First-principles data

Task: estimate the r²SCAN result for an AgMo electrode on amorphous ZrO2 (remark: a learned potential made the glass).
Answer: work function of the metal surface exposed by separating the interface 4.044 eV and unrelaxed work of adhesion 0.931 J/m2

Q: What does r2SCAN+rVV10 with HSE06 band edges give for the tetragonal HfO2 (001)/cubic SrTe (100) heterojunction?
A: The ΔEv (HfO2 relative to SrTe) is -3.85 eV and the ΔEc (HfO2 relative to SrTe) is 0.26 eV.